Calculated properties

Q: What does LDA give for AlBN2 (Cm) ((100) plane strained biaxially by +0.8%)?
A: The strain energy is 1.972 meV/atom and the mean in-plane normal stress in the tension-positive convention is 4.503 GPa.